## Cr2Pt6B in Fm-3m, (111) surface, 18.4 Å film
PBEsol+DMFT results
largest paramagnetic-state d-shell local moment at long times: 4.313 μ_B
largest unscreened (instantaneous) d-shell local moment: 4.406 μ_B